Computed values

Within r²SCAN, the (10-14) surface of La2N (R-3m) is found to have a work function of 2.66 eV.
Nd2CuTe4 (P21) was studied in r2SCAN+rVV10 (remark: 4f moments left out), where its magnetic moment equals 0.00 μB per atom.
SiH2(100) surface (Cmcm) was studied in RPBE, where its adsorption energy of H by RPBE equals 1.75 eV.
MgScAlO4 (R3m) was studied in r2SCAN+rVV10, where its electrons' distance to the next band at their edge equals 0.44 eV, its holes' least distance to the next band, among the states near their edge equals 0.19 eV, its hole mass in the lightest direction equals 2.14 mₑ, its hole mass in the heaviest direction equals 3.02 mₑ, its distance from the holes' edge to the other spin's equals 0.00 eV and its holes' distance to the next band at their edge equals 0.86 eV.
Within evGW0 from r2SCAN, Ba3In2O6 (I4/mmm) is found to have a least direct gap by evGW0 of 3.31 eV.
LaGaTe2 (P2_1/m) was studied in r²SCAN, where its formation energy equals -1.25 eV per atom.
Ag4Sn (P2_1/m) was studied in r2SCAN+rVV10, where its formation energy equals 0.00 eV per atom.
Within RPBE, the (02-21) surface of In6Sn7 (R-3m) is found to have a surface energy of 0.22 J/m².